Computed values

When gaseous BH2(SiH3) (name: (silyl)borane) is calculated with ωB97M-V without VV10//ωB97X-D3(BJ) (remark: not checked against measurements), the mean static electronic polarizability is 6.86 Å³.

When gaseous Al(acac) (name: (acetylacetonato)aluminium) is calculated with ωB97M-V without VV10//ωB97X-D3(BJ) (remark: not checked against measurements), the mean static electronic polarizability is 16.9 Å³.

We ran ωB97M-V without VV10//ωB97X-D3(BJ) on gaseous SiH2(PMe3) (name: dihydrido(trimethylphosphine)silicon) (remark: not checked against measurements) and found that its mean static electronic polarizability is 15.8 Å³.

When gaseous AsH(NMe2) (name: (dimethylamido)hydridoarsenic) is calculated with ωB97M-V without VV10//ωB97X-D3(BJ) (remark: not checked against measurements), the mean static electronic polarizability is 10.8 Å³.

We ran ωB97M-V without VV10//ωB97X-D3(BJ) on gaseous Co(OMe) (name: methoxocobalt) (remark: not checked against measurements; a ground state's spin is unsure; spin-contaminated) and found that its mean static electronic polarizability is 10.3 Å³.

We ran ωB97M-V without VV10//ωB97X-D3(BJ) on gaseous BH2Et (name: ethylborane) (remark: not checked against measurements) and found that its mean static electronic polarizability is 6.22 Å³.

When gaseous Ga(SiMe3)Cl2 (name: dichloro(trimethylsilyl)gallium) is calculated with ωB97M-V without VV10//ωB97X-D3(BJ) (remark: not checked against measurements), the mean static electronic polarizability is 18.5 Å³.

We ran ωB97M-V without VV10//ωB97X-D3(BJ) on gaseous BH2(AsH3) (name: (arsine)dihydridoboron) (remark: not checked against measurements) and found that its mean static electronic polarizability is 8.68 Å³.